First-principles data

Q: What does a calculation of effective masses (r2SCAN on HSE06's structure, without spin-orbit coupling) give for CaNa2SbH (P4/mmm, no. 123)?
A: The r2SCAN-calculated average mh* is 0.41 m_0, the DOS effective mass of electrons mde is 0.80 m_0, the smallest principal value of the conduction-band effective mass tensor is 0.44 m_0, the electron effective mass in the heaviest direction is 0.48 m_0, the splitting between the lowest and next conduction bands at the conduction band minimum is 0.00 eV and the valence-band DOS effective mass is 1.07 m_0.

Task: estimate the DFT-r2SCAN result for fergusonite NbYO4 (C2/c, no. 15).
Answer: crystal density 5.53 g/cc, ΔE vs. competing phases -113 meV/atom and cohesive energy of the solid 7.12 eV/atom
When NbYO4 (C2/c) is measured, the density is 5.52 g/cm³.

Q: What does DFT-HSE06 give for Th2COF2 (P-4m2)?
A: The net spin moment is 0.0 Bohr magnetons per atom.

Q: What does DFT-r2SCAN give for BaSiO3 (Cmc21, no. 36)?
A: The crystal density is 4.39 g/cc, the ΔE vs. competing phases is 23 meV/atom and the cohesive energy of the solid is 6.27 eV/atom.
When BaSiO3 (orthorhombic, P212121) is measured, the density is 4.399 g/cm³ (298 K).

Task: estimate the PET-MAD, harmonic (on a structure that the potential relaxed and DFT didn't) result for BaAg2Na2Se3 (P-4m2, no. 115) (element: Ba).
Answer: MLIP-predicted lowest ω_opt(Γ) (< 0 if imaginary) 38 cm^-1, ω_max(Γ) (MLIP, no LO-TO splitting) 233 cm^-1, lowest cell-doubling zone-boundary phonon frequency (MLIP, imaginary modes shown as negative) 15 cm^-1, largest imaginary phonon frequency from a machine-learning potential (given as negative, 0 if none) 0 cm^-1, phonon ω_max (MLIP) 247 cm^-1 and mean phonon frequency ⟨ω⟩ (MLIP) 118 cm^-1

Task: estimate the phonons alone in r2SCAN, at 300 K result for Li2CuH (R-3m).
Answer: mean free path of conduction electrons at 300 K with the r2SCAN meta-GGA 11.6 nm

Q: What does DFT-r2SCAN give for LaZn2Tl2 (I4/mmm)?
A: The V/N is 24 A^3/atom.

Task: estimate the DFT-r2SCAN result for NiBaNa3Ge (P4/nmm, no. 129).
Answer: minimum plasma energy over polarizations 2.13 eV, planar-surface αs 30 %, plasmonic FOM (−Re ε/Im ε) at 633 nm 1.42, 633 nm reflectivity 67 %, visible light transmission (VLT) at 10 nm film thickness 64 % and difference in reflectivity between polarization directions at a wavelength of 633 nm 11 points

Q: What does DFT-r2SCAN give for HgMg3Sr (P4/nmm, no. 129)?
A: The V/N is 27 A^3/atom.

Task: estimate the r2SCAN+rVV10 result for SrMg2Cl6 (P-31m) (remark: without LO-TO splitting).
Answer: ω_max(Γ) 308 cm^-1

Task: estimate the DFT (LDA) result for 1T-TiTe2.
Answer: crystal density 6.82 g/cc and N(EF) 0.50 per eV per atom
Measurements on it find a density of 6.24 g/cm³.

Task: estimate the r2SCAN, of the electrons alone result for GaTeCl (Cmc21, no. 36).
Answer: linear birefringence 0.525 and refr. index 2.359

Task: estimate the DFT-HSE06 result for TaSnCuS5 (P21/m, no. 11).
Answer: calculated minimum direct band gap 1.01 eV

Q: What does anisotropic Eliashberg theory in r2SCAN give for CaTi2N3 (P-3m1)?
A: The anisotropic Eliashberg Tc (r2SCAN) is 12.2 K.

Q: What does DFT-HSE06 give for Se5S (C2/c, no. 15)?
A: The calculated minimum direct band gap is 0.70 eV.

Q: What does the Bethe-Salpeter equation (on r2SCAN's bands) give for KPt3(CN)7 (C2) (gap: HSE06)?
A: The BSE binding energy of the lowest singlet exciton is 0.980 eV, the splitting between the lowest singlet and the lowest bright exciton is 0.000 meV, the offset above S1 of the lowest singlet exciton that is not optically dark is 0.000 meV, the total oscillator strength of the lowest bright exciton is 0.85 per nm³, the f_osc (first bright exciton, optimal polarization) is 2.6 per nm³ and the ΔEST is 300.3 meV.